a freestanding (110)-oriented cubic Fm-3m ZrO₂ thin film with a thickness of 8 cation layers (H₂O uptake: 3 per 36 Å² per face) was studied in r²SCAN+rVV10 (remark: not checked against measurements; the film left that phase as it relaxed, and what it became depends on the search), where its mean bond length of O bound to 3 cations (at the surface) equals 2.07 Å, its mean Bader charge of O bound to 3 cations (at the surface) equals -1.32 e, its mean bond length of OH bound to 1 cation (at the surface) equals 2.02 Å, its mean Bader charge of OH bound to 1 cation (at the surface) equals -0.67 e, its mean bond length of OH bound to 2 cations (at the surface) equals 2.20 Å and its mean Bader charge of OH bound to 2 cations (at the surface) equals -0.70 e.